Calculated properties

We ran PBEsol on rescaled r²SCAN geometries on a free-standing [0001] NW (diameter 1.24 nm) of hexagonal Os [No. 194] (37 atoms per period) (remark: this method missed its lab check on elements' work functions) and found that its electron work function is 5.08 eV. We ran DFT-r2SCAN on a self-supporting film (orientation (100), thickness 2.99 nm) of cubic Al [No. 225] (15-atomic-layer-thick film) (remark: this method missed its lab check on elements' work functions) and found that its electron work function is 4.35 eV. When H adatom overlayer on Co(0001) (slab cell with a surface area of 0.85 nm²) is calculated with rev-vdW-DF2, the surface work function at 16.5 adsorbates/nm² is 5.12 eV, the average net Bader charge on each adsorbate at 16.5 nm^-2 is -0.26 e, the surface work function at 18.8 adsorbates/nm² is 5.08 eV, the average net Bader charge on each adsorbate at 18.8 nm^-2 is -0.26 e, the surface work function at 21.2 adsorbates/nm² is 5.09 eV and the average net Bader charge on each adsorbate at 21.2 nm^-2 is -0.25 e. When an adlayer of acac on Mo(110) (1.75 nm² cell, acac: acetylacetonate) is calculated with rev-vdW-DF2, the surface work function at 2.3 adsorbates/nm² is 3.74 eV, the average net Bader charge on each adsorbate at 2.3 nm^-2 is -1.73 e, the surface work function at 2.9 adsorbates/nm² is 3.62 eV and the average net Bader charge on each adsorbate at 2.9 nm^-2 is -1.73 e. When NH₂ overlayer on CoAl(110) with both Al and Co exposed (slab cell with a surface area of 0.91 nm²) is calculated with rev-vdW-DF2 (remark: the program warned about an electronic state), the surface work function at 6.6 adsorbates/nm² is 3.04 eV and the average net Bader charge on each adsorbate at 6.6 nm^-2 is -0.70 e. When the Ni-terminated (100) surface of δ-phase Ni₂Si with adsorbed Cl atoms (lattice axes b < a < c) (slab cell with a surface area of 1.05 nm²) is calculated with rev-vdW-DF2 (remark: the surface itself rearranges; at best metastable in rev-vdW-DF2), the surface work function at 11.5 adsorbates/nm² is 6.03 eV, the average net Bader charge on each adsorbate at 11.5 nm^-2 is -0.54 e, the surface work function at 12.4 adsorbates/nm² is 6.50 eV and the average net Bader charge on each adsorbate at 12.4 nm^-2 is -0.48 e. We ran PBEsol on rescaled r²SCAN geometries on a free-standing 0.63 nm diameter [110] nanowire of Ta [Im-3m] (8 atoms per repeat) (remark: this method missed its lab check on elements' work functions) and found that its electron work function is 3.85 eV. When the coherent Pt/TiN(100) film-substrate system, with Pt strained to the bare substrate (1 atomic layer) is calculated with r²SCAN+rVV10, the work function, φ is 4.61 eV, the shortest distance between the first layer and substrate Ti atoms is 2.30 Å, the Bader charge q per atom, first atomic layer is -0.38 e, the unsigned Hirshfeld spin moment per atom in the outermost layer is 0.00 μB and the surface d-band center vs. EF, top layer is -2.09 eV. When a full inhibitor layer of HCOOH (bound by HCOOH → CHO2* + ½ H2) on pristine Ru(0001) (inhibitor coverage 7.6 nm⁻² (molecules), 1.57 nm² cell) is calculated with r²SCAN+rVV10, the work function φ is 3.60 eV. When a self-supporting film (orientation (110), thickness 3.03 nm) of cubic Al₃Sc [No. 221] (21-atomic-layer slab with two Al-terminated surfaces) is calculated with DFT-r2SCAN (remark: this method missed its lab check on elements' work functions), the electron work function is 4.08 eV. We ran rev-vdW-DF2 on PF₃ adsorbed on Rh(111) (slab cell with a surface area of 1.01 nm²) and found that its surface work function at 4.0 adsorbates/nm² is 5.62 eV, its average net Bader charge on each adsorbate at 4.0 nm^-2 is 0.10 e, its surface work function at 5.0 adsorbates/nm² is 5.68 eV, its average net Bader charge on each adsorbate at 5.0 nm^-2 is 0.08 e, its surface work function at 6.0 adsorbates/nm² is 5.71 eV and its average net Bader charge on each adsorbate at 6.0 nm^-2 is 0.08 e. When a single Li adatom on suspended graphene with one C vacancy, biaxially stretched by 6% (landing site, 71 atoms in the sheet supercell) is calculated with r²SCAN+rVV10, the work function Φ from the vacuum level on the atom's side is 4.37 eV. When a free-standing 0.93 nm thick (100) film of Mo3Al [Pm-3n] (7 atomic layers, both faces Al/Mo-terminated) is calculated with DFT-r2SCAN (remark: this method missed its lab check on elements' work functions), the electron work function is 4.70 eV. When initially bare RuAl(110), after adsorbing 1.0 N per nm² (1.00 nm² cell) is calculated with RPBE//r²SCAN+rVV10 (remark: r2SCAN+rVV10 missed its lab check on level shifts; r2SCAN+rVV10's magnetism here may be an artefact), the E_vac − EF is 4.70 eV and the change in surface work function compared with the surface before modification is 0.12 eV. When a single potassium atom on free-standing graphene with a V2(555-777) defect (landing site, 70 atoms in the sheet supercell) is calculated with r²SCAN+rVV10, the work function Φ from the vacuum level on the atom's side is 3.44 eV. When the Cu(110) surface carrying 11.2 adsorbed hydrogen atoms per nm², with no termination before adsorption (0.72 nm² slab cell) is calculated with RPBE//r²SCAN+rVV10 (remark: r2SCAN+rVV10 missed its lab check on level shifts), the E_vac − EF is 4.99 eV and the change in surface work function compared with the surface before modification is 0.69 eV. We ran rev-vdW-DF2 on the Si-terminated (210) surface of TiSi (indexed with b < c < a) with a layer of adsorbed F atoms (slab cell with a surface area of 0.97 nm²) (remark: the surface itself rearranges; at best metastable in rev-vdW-DF2; may be far too high, as forms that rebuild the surface were set aside) and found that its surface work function at 18.5 adsorbates/nm² is 5.77 eV and its average net Bader charge on each adsorbate at 18.5 nm^-2 is -0.80 e. We ran r²SCAN+rVV10 on single Y atom on free-standing graphene with a six-atom vacancy (one ring removed) whose 6 edge atoms are substituted by O (landing site, 66 atoms in the sheet supercell) and found that its work function Φ from the vacuum level on the atom's side is 3.18 eV. We ran rev-vdW-DF2 on NO overlayer on NiSi(111) with both Ni and Si exposed (slab cell with a surface area of 1.16 nm²) (remark: the surface itself rearranges) and found that its surface work function at 3.5 adsorbates/nm² is 5.80 eV, its average net Bader charge on each adsorbate at 3.5 nm^-2 is -2.21 e, its surface work function at 4.3 adsorbates/nm² is 5.88 eV, its average net Bader charge on each adsorbate at 4.3 nm^-2 is -2.22 e, its surface work function at 5.2 adsorbates/nm² is 6.02 eV and its average net Bader charge on each adsorbate at 5.2 nm^-2 is -2.16 e. When an adlayer of NH₂ on the Al termination of Al₃Ta(110) (slab cell with a surface area of 1.4 nm²) is calculated with rev-vdW-DF2, the surface work function at 5.7 adsorbates/nm² is 2.56 eV, the average net Bader charge on each adsorbate at 5.7 nm^-2 is -0.94 e and the surface work function at 7.2 adsorbates/nm² is 2.44 eV. We ran rev-vdW-DF2 on one scandium atom on an unsupported, defect-free monolayer of 1H-TaS₂ (landing site, 48 atoms in the sheet supercell) and found that its work function Φ from the vacuum level on the atom's side is 4.94 eV. We ran rev-vdW-DF2 on Co/Si-terminated CoSi₂(110) with an adlayer of N atoms (slab cell with a surface area of 1.21 nm²) and found that its surface work function at 0.8 adsorbates/nm² is 5.11 eV and its average net Bader charge on each adsorbate at 0.8 nm^-2 is -1.93 e. We ran rev-vdW-DF2 on an adlayer of atomic Br on Al-terminated Al3Ti(110) (1.4 nm² cell) (remark: the surface itself rearranges) and found that its surface work function at 7.1 adsorbates/nm² is 5.16 eV and its average net Bader charge on each adsorbate at 7.1 nm^-2 is -0.76 e. We ran DFT-r2SCAN on a self-supporting film (orientation (112̄0), thickness 0.44 nm) of hexagonal TaN [No. 187] (3-atomic-layer-thick film) (remark: this method missed its lab check on elements' work functions; magnetic here, unlike the bulk, perhaps spuriously) and found that its electron work function is 4.31 eV.